First-principles data

Task: estimate the DFT-LDA result for HfZrSe4 [P2/m] (remark: doubtful: it includes the strain energy of another functional's geometry).
Answer: enthalpy of mixing ΔH_mix from the R-3m end members ZrSe2 and HfSe2 0.396 meV atom⁻¹